r2SCAN+U predicts that SrBiFeTiO$_6$ in P2$_1$ has a largest atomic moment of 3.93 μB, a magnetisation of 0.00 T and a lead of parallel spins over the best other order of -14 meV per magnetic atom.
r2SCANh gives Zn35MoO36 in P3m1 (remark: the magnetic order is undecided) a largest atomic moment of 1.03 μB and a magnetisation of 0.03 T.
DFT-r2SCAN gives ErIrO$_4$ in P2$_1$/c (remark: 4f moments left out) a largest atomic moment of 0.70 μB, a magnetisation of 0.00 T and a lead of parallel spins over the best other order of -44 meV per magnetic atom.
DFT-r2SCAN gives TiNbN2 in P63/mmc (remark: the magnetic order is undecided) a largest atomic moment of 0.11 μB, a magnetisation of 0.05 T, a size of the spin polarisation at Fermi level of 2 % and a lead of parallel spins over the best other order of 0.8 meV per magnetic atom.
DFT-r2SCAN predicts that ScTiAs in P4/nmm (remark: the magnetic order is undecided) has a largest atomic moment of 0.41 μB, a magnetisation of 0.00 T, a size of the spin polarisation at Fermi level of 0.00 % and a lead of parallel spins over the best other order of -2 meV per magnetic atom.
r2SCAN+rVV10 gives CrTiN$_2$ in R$\bar{3}$m a largest atomic moment of 2.21 μB, a magnetisation of 0.65 T, a size of the spin polarisation at Fermi level of 82 % and a lead of parallel spins over the best other order of 130 meV per magnetic atom.
DFT-HSE06 gives Fe2GeO5 in P-1 a largest atomic moment of 4.04 μB, a magnetisation of 0.00 T and a lead of parallel spins over the best other order of -38 meV per magnetic atom.
DFT-r2SCAN predicts that Sr3CoON2 in P4/mmm, no. 123 has a largest atomic moment of 2.06 μB, a magnetisation of 0.00 T and a lead of parallel spins over the best other order of -13 meV per magnetic atom.
r2SCAN+U predicts that Mn3Nb6O11 in P-3m1 (remark: the magnetic order is undecided) has a largest atomic moment of 4.21 μB, a magnetisation of 0.00 T and a lead of parallel spins over the best other order of -29 meV per magnetic atom.
DFT-r2SCAN gives Fe$_6$Sn$_2$Si in P$\bar{6}$2m a largest atomic moment of 2.62 μB, a magnetisation of 1.27 T, a size of the spin polarisation at Fermi level of 33 % and a lead of parallel spins over the best other order of 8 meV per magnetic atom.
r2SCAN+rVV10 gives Sc$_3$MgAl in Cmcm a largest atomic moment of 0.39 μB, a magnetisation of 0.11 T, a size of the spin polarisation at Fermi level of 1 % and a lead of parallel spins over the best other order of 11 meV per magnetic atom.
r2SCAN+U+rVV10 gives CrZr$_2$O$_6$ in P$\bar{1}$ a largest atomic moment of 1.82 μB, a magnetisation of 0.27 T and a lead of parallel spins over the best other order of 5 meV per magnetic atom.